| Crystal | Space group | System | Method | Remark | Magnetization M [Bohr magnetons per atom] |
|---|---|---|---|---|---|
| O3-cobalt dioxide | - | atomically thin sheet, 4-layer stack | rVV10 | - | 0.32 |
| Rh2Ni3 | Immm | - | HSE12s | - | 1.01 |
| Ti6NiAs2 | - | (10-10) surface slab, ca. 12 Å thick, in the ordered crystal's own setting, outermost Ti sites occupied by Hf | DFT-r2SCAN | - | 0.19 |
| Hf3Mn2Pd | P4/mmm | (101) surface, thickness t = 9.0 Å | DFT-r2SCAN | - | 0.42 |
| Ni5Au4 | I4/mmm | - | DFT-r2SCAN | - | 0.33 |
| WCoPt2 | I4/mmm | (100) surface, thickness t = 3.8 Å | HSE03 | - | 0.48 |
| nickel | R-3m | (0001) surface, thickness t = 12.0 Å | DFT-HSE06 | - | 0.82 |
| MnAu8Cu2 | C2/m | (001) surface, thickness t = 12.1 Å | BEEF-vdW | - | 0.38 |
| Hf5Fe4Pd | P4/mmm | (101) surface, thickness t = 9.1 Å | DFT-PBEsol | - | 0.13 |
| Rb2RuI6 | Fm-3m | (111) surface, thickness t = 6.4 Å | r2SCAN+rVV10 | - | 0.22 |
| Pt2Co4NiAl7 | Pm | - | TPSS | - | 0.22 |
| cobalt monosilicide | Pnma | (100) surface, thickness t = 10.6 Å | DFT-HSE06 | - | 0.51 |
| LiCrSe2 | - | (11-20) film, about 7 Å thick ({110} on the underlying cubic axes), with Cu for the outermost Li | HSEsol | - | 0.75 |
| CoPd2 | Immm | - | AM05 | - | 0.89 |
| CrSeI | P21/m | sheet, 1 layer | DFT (LDA) | - | 1.00 |
| MgTbNi | Cmcm | - | DFT-PBEsol | - | 2.04 |
| FeZn | P4/mmm | - | HISS | - | 1.41 |
| CrRhAs | P-62m | - | DFT-r2SCAN | not the ground state | 1.30 |
| Fe3PtPd2 | Pmmm | - | DFT-HSE06 | - | 1.81 |
| ScMnGe | P4/nmm | (001) surface, thickness t = 20.2 Å | DFT-r2SCAN | - | 1.26 |
| Ta2CrS6 | C2/m | atomically thin sheet, 1-layer slab | r2SCAN+D3(BJ) | - | 0.28 |
| UCuSb2 | P4/nmm | (100) surface, thickness t = 4.3 Å | DFT (LDA) | - | 0.43 |
| Fr2NaFeCl6 | Fm-3m | (110) surface, thickness t = 11.0 Å | r2SCAN+rVV10 | - | 0.50 |
| AuCoF6 | P-1 | atomically thin sheet, 1-layer slab | DFT-HSE06 | - | 0.50 |
| SrMnGe | P4/nmm | (100) surface, thickness t = 9.9 Å | EV93 | - | 0.82 |
| CoAg | P3m1 | (11-20) surface, thickness t = 5.4 Å | DFT-r2SCAN | - | 0.98 |
| Fe3Pt2Pd | P2/m | (001) surface, thickness t = 6.5 Å | DFT-PBEsol | - | 1.70 |
| ordered PuSb0.25P0.75 | Pm-3m | - | DFT-HSE06 | - | 2.49 |
| MnAs2F12 | P-1 | - | r2SCAN+rVV10 | - | 0.33 |
| DyAgTe2 | P-421m | - | TASK | - | 1.25 |
| Rh2O3(II)-type Fe2O3 | Pbcn | (100) surface, 13.8 Å film | DFT-HSE06 | - | 2.00 |
| RbCo3O6 | - | (010) surface slab, film thickness ~13 Å, plane indexed on the ordered lattice | N12 | - | 0.33 |